crystal & space group & case & functional & remark & result \\
\hline
the gas-phase insertion SiH(CH3)3 + SiH2 → CH3SiH2SiH(CH3)CH3 & - & - & ωB97X-D3(BJ) & - & activation entropy at 298 K and 1 bar relative to the separated reactants on the singlet surface -157.7 J/(mol K); ΔE$_{ZPE}$ (singlet TS minus separated reactants) 12.1 kJ/mol \\
H/Ge(001)-(2×1), H-covered everywhere but the reaction site & - & reaction SiH3* + H* → SiH2* + H2(g) (elimination from an adsorbed fragment; the group's H leaves with the other site's H) at neighbouring atoms of two dimers in one row (Ge-SiH3 and Ge-H), in-plane supercell area 2.56 nm² & RPBE//r2SCAN+rVV10 & not checked against measurements; may be too high, as the path was followed without spin & E$_a$ 2.22 eV \\
gaseous W(CO)2(NO) & - & name: dicarbonyl(nitrosyl)tungsten & binary-encounter-Bethe (BEB) theory on Hartree-Fock orbitals with an ωB97M-V threshold & not checked against measurements; Hartree-Fock's electronic state may differ from DFT's & total electron impact ionisation cross-section at 50 eV 12.1 Å²; total electron impact ionisation cross-section at 70 eV 13.2 Å²; total electron impact ionisation cross-section at 100 eV 13.2 Å²; total electron impact ionisation cross-section at 200 eV 11.1 Å²; total electron impact ionisation cross-section at 500 eV 6.82 Å²; total electron impact ionisation cross-section at 1000 eV 4.22 Å² \\
zinc-blende GeSi & F-43m & Fe on Ge's site & HSE06 & a further charge may be stable; this method missed its lab check & highest stable charge state 0.00 e \\
SiH2N(C(CH3)(NCH3))(CH3) adsorbed on Si-terminated CoSi2(111) & - & - & rev-vdW-DF2 & - & smallest bond length between N of the adsorbate and Si of the surface 1.89 Å; smallest bond length between Si of the adsorbate and Co of the surface 2.27 Å; shortest adsorbate-surface Si-Si bond length 2.76 Å; maximum C–N bond distance in the adsorbate 1.46 Å; intramolecular C–C bond length of the adsorbed species 1.50 Å; length of the N–Si bond in the adsorbed state 1.86 Å \\
clean Cu(111) vs. amorphous SiO$_2$ with 4.1 OH/nm² & - & initial uptake of HfCl4 after the inhibitor diethyl sulfide (100 Pa; a layer with a one-molecule gap in each cell wherever it stays), 10 Pa precursor partial pressure & transition-state theory on optB88-vdW//r2SCAN+rVV10 (no better than guessing on published processes) & r2SCAN+rVV10 missed its lab check on sticking probabilities; first steps on ideal surfaces, not a film's selectivity; one patch of a glass that a learned potential made; the limits are for a further step that takes 1 s or no time; the slab has a lower form; this approach missed its lab check on selectivity; uptake on Cu(111) is rough & log10 uptake-rate ratio, Cu(111) over SiO$_2$, at 150 °C (lower bound) -8.1; log10 uptake-rate ratio, Cu(111) over SiO$_2$, at 250 °C (lower bound) -9.6; log10 uptake-rate ratio, Cu(111) over SiO$_2$, at 350 °C (lower bound) -10.5; maximum log10 ratio of uptake rates, Cu(111) over SiO$_2$, at 150 °C (upper bound) 0.0; maximum log10 ratio of uptake rates, Cu(111) over SiO$_2$, at 250 °C (upper bound) 0.0; maximum log10 ratio of uptake rates, Cu(111) over SiO$_2$, at 350 °C (upper bound) 0.0 \\
AlN & - & aluminum monovacancy, μ$_{tot}$(q = -2) = 1 μB, μ$_{tot}$(q = -3) = 0 μB, q = -2 in a metastable atomic configuration & HISS & from an extrapolated curve; such barriers missed their lab check, and real ones can be far lower & classical hole-capture energy barrier from the crossing of the configuration-coordinate curves, initial charge -3 1.96 eV \\
Mo5Si3 & I4/mcm & 0.2 at.% excess Si & RPBE + transition-state theory with r2SCAN vibrations & the same calculation in r2SCAN missed its lab check on diffusion in compounds; a lower path may exist & E$_a$ of Si net-transport diffusivity (not tracer) at 300 °C, ⊥ c 4.70 eV; log10[D_Si (cm² s⁻¹)] for net mass transport, not tracer diffusion, at 100 °C, ⊥ c -64.1; log10[D_Si (cm² s⁻¹)] for net mass transport, not tracer diffusion, at 300 °C, ⊥ c -42.8; log10[D_Si (cm² s⁻¹)] for net mass transport, not tracer diffusion, at 400 °C, ⊥ c -36.6 \\
amorphous Ga-Zn-O with Ga:Zn = 5:1 & - & O atom (neighbours Ga at 1.77 Å (which has 3 O), Ga at 1.89 Å (5 O); 2.58 Å from the defect) at an O vacancy holding one H (charge 0; as H on metal; the missing O was bonded to 3 Ga; nearest metals Ga at 1.7 Å, Ga at 1.8 Å, Ga at 2.4 Å, Ga at 3.4 Å and Ga at 3.7 Å) & HSE06 on r2SCAN geometries & a learned potential made the glass; this form is never the stable one in HSE06 & s-projected atomic spin population (PAW sphere) 0.003 electrons; n$_p$↑ − n$_p$↓ within the atomic PAW sphere 0.114 electrons \\
a-SiO$_2$ with an OH site density of 4.1 sites/nm² & - & reaction [C2H3O2]* + Hf(NEtMe)4 → NEtMe* + [C2H3O2]Hf(NEtMe)3 (Hf(NEtMe)4 = tetrakis(ethylmethylamido)hafnium) at a full inhibitor layer of acetic acid (bound by AcOH + OH* → C2H3O2* + H2O; 3.4 per nm²), in-plane cell area 1.45 nm² & optB88-vdW//r2SCAN+rVV10 & not checked against measurements; one patch of a glass that a learned potential made; the slab has a lower form & adsorbed-product state energy with respect to the isolated reactants -1.87 eV; reaction energy between isolated reactants and isolated products -0.66 eV \\
GaSb & F$\bar{4}$3m, No. 216 & (111) coherent twin boundary, ortho-twin, ε$_⊥$ = −3%, work term at constant σ$_⊥$ included & LDA on r2SCAN geometries & not checked against measurements & fault energy per unit area 27.7 mJ/m² \\
gaseous InHEt⁻ & - & singlet, anion of: ethylhydridoindium & ωB97X-D3(BJ) & - & In Hirshfeld charge -0.25 e; Hirshfeld atomic charge of the terminal H on the In centre -0.29 e; ethyl ligand charge (Hirshfeld) -0.46 e \\
hydrogenated amorphous silicon-carbon alloy (a-SiC:H) with 42 at.% H (model composition Si$_{40}$C$_{44}$H$_{60}$) & - & one Xe atom & rev-vdW-DF2 on r2SCAN+rVV10 geometries & not checked against measurements; the glass is a bond-switching model; in some cells the top is approximate, as no saddle converged & energy barrier for permeation from the gas phase to the highest saddle point on the most favourable path through the glass, median across 5 simulation cells 3.58 eV; overall diffusion barrier along the optimal minimum-energy path (MEP) through the glass, referenced to the lowest-energy site (5-cell median) 3.07 eV \\
Mo(110), with half a layer of O in threefold hollows (2×1) & - & O atom (bonded to C, and to 2 Mo of the surface) of intact adsorbed CoCp(CO)2, coverage 0.89 per nm² & PBEsol ΔSCF on r2SCAN+rVV10 geometries & not checked against measurements & core-level O 1s binding-energy shift (relative to O bonded to C in gaseous CoCp(CO)2, after adding the adsorbate-free surface's work function) -2.27 eV \\
gas-phase ion-pair formation e⁻ + HfMe → Hf⁺ + CH3⁻ + e⁻ & - & - & B2GP-PLYP-D3(BJ)//ωB97X-D3(BJ) & not checked against measurements; an atom's spin-orbit lowering may be too small & thermochemical reaction threshold ΔE(0 K) 9.47 eV \\
Ru(0001)-p(2×2)-O (θ = 1/4, hcp sites) & - & Hf atom (in C11H13Hf; bonded to 11 C, and to O of the surface) of reacted HfCp2Me2 (split into C11H13Hf (on O) and CH3 (on Ru)), areal coverage of 0.99 per square nanometer & r2SCAN ΔSCF on r2SCAN+rVV10 geometries & not checked against measurements; other products may be lower; less sure for a transition metal in a compound & core-level Hf 4f7/2 binding-energy shift (relative to Hf bonded to 12 C in gaseous HfCp2Me2, after adding the adsorbate-free surface's work function) -0.06 eV; initial-state part of the Hf 4f7/2 shift (relative to Hf bonded to 12 C in gaseous HfCp2Me2, after adding the adsorbate-free surface's work function) 1.86 eV; final-state (screening) part of the Hf 4f7/2 shift (relative to Hf bonded to 12 C in gaseous HfCp2Me2, after adding the adsorbate-free surface's work function) -1.92 eV \\
OH adlayer on the Si-terminated IrSi(011) surface (axes b < a < c) & - & slab cell with a surface area of 1.57 nm² & RPBE//rev-vdW-DF2 & not checked against measurements; the surface itself rearranges; at best metastable in rev-vdW-DF2; lies above a mixture of thinner and denser layers in rev-vdW-DF2; may be far too high, as forms that rebuild the surface were set aside & E$_{form}$ per adsorbate (mean, 7.6 nm⁻², reference states H$_2$O(g), H$_2$(g)) -0.52 eV \\
a free-standing (101) film of 8 cation layers cut from polar orthorhombic (Pca21) ZrO2 & - & polar axis c, with 1 H2O taken up on each face per 37 Å² cell & LDA on r2SCAN+rVV10 geometries & not checked against measurements; it may have no barrier to the lower form; sensitive to the arrangement of H; only metastable & vacuum level (VL) offset of the +P face with respect to the −P face -1.88 eV \\
beta-Si$_3$N$_4$ & - & substitutional rhenium on the silicon site, total magnetic moment 1 μB for q = 0 and 0 μB for q = -1 & DD-r2SCAN & such barriers missed their lab check, and real ones can be far lower & ΔE$_b$ for electron capture, q = 0 (classical, from potential energy curves along the configuration coordinate) 1.85 eV; Marcus-theory energy barrier to electron capture, initial charge 0 1.74 eV \\
InGaZnO$_4$ quenched into the amorphous state at 270 K ps⁻¹ & - & O atom (bonded to 1 In, 1 Ga and 2 Zn at 1.88 to 2.45 Å), quenched, defect-free, sample ID 1 & LAK on r2SCAN geometries & such values missed their lab check; a learned potential made the glass & ¹⁷O C_Q 5.35 MHz \\
amorphous In-Zn-O with In:Zn = 1:1 & - & H atom (neighbours Zn at 1.69 Å (which has 3 O), In at 1.98 Å (5 O); nearest O at 2.82 and 2.91 Å) at an O vacancy holding one H (charge +1; as H on metal; the missing O was bonded to 3 In and 1 Zn; nearest metals Zn at 1.9 Å, In at 2.2 Å, In at 2.6 Å, In at 2.7 Å and Zn at 2.7 Å) & r2SCAN & such values missed their lab check, which had only other elements; a learned potential made the glass & C_Q(²H) 0.044 MHz; asymmetry η$_Q$ of the quadrupole coupling tensor 0.58 \\
gas-phase reaction HCl + Si(NH2)4 → NH3 + SiCl(NH2)3 & - & second reactant: a molecular model of an amino group; surface modeled: silicon nitride & transition-state theory with Eckart tunneling on PBE0-D3(BJ)//ωB97X-D3(BJ) & not checked against measurements; overstated, as the saddle lies below the reactants & log10 of the high-pressure-limit rate constant (cm³ molecule⁻¹ s⁻¹) at 100 °C -10.4; log10 of the high-pressure-limit rate constant (cm³ molecule⁻¹ s⁻¹) at 200 °C -10.9; log10 of the high-pressure-limit rate constant (cm³ molecule⁻¹ s⁻¹) at 300 °C -11.3; log10 of the high-pressure-limit rate constant (cm³ molecule⁻¹ s⁻¹) at 400 °C -11.5 \\
cleavage of the GaCl$_2$(NH$_3$)–Cl bond in gas-phase GaCl$_3$(NH$_3$) & - & - & CCSD(T)//ωB97X-D3(BJ) & not checked against measurements & BDE at 0 K 4.53 eV \\
m-HfO$_2$ (100) twin boundary & - & - & PBEsol & from thin grains and few k-points, so it can be tenths of an eV off & highest occupied level relative to the bulk VBM 0.00 eV; lowest unoccupied level relative to the bulk CBM 0.04 eV \\